PbZrO3 (P4mm, No. 99) by rev-vdW-DF2 -> harmonic average of the effective mass of holes over crystal directions 0.592 m_0
TlAsF6 (R-3) by DFT (LDA) -> harmonic average of the effective mass of holes over crystal directions 3.785 m_0